First-principles data

PBE gives oxygen replacing nitrogen (site 2 of 2) in Hf5C2N3 in C2/m, monoclinic (site fraction 1/9) a ΔE_sub of -1.57 eV.

r2SCAN+SOC predicts that tin replacing indium (next to 6 Sb) in InSb in Cmcm, orthorhombic (site fraction 1/12) (remark: doubtful: it includes the strain energy of another functional's geometry) has a ΔE_sub of 0.34 eV.

r2SCAN gives P substituting for O in Cr2O3 in R-3c (1 in 24) (remark: doubtful: it includes the strain energy of another functional's geometry) a ΔE_sub of 7.30 eV.

r2SCAN predicts that lead replacing copper in CuGaSiO4 in Cc, monoclinic (site fraction 1/6) has a ΔE_sub of 0.40 eV.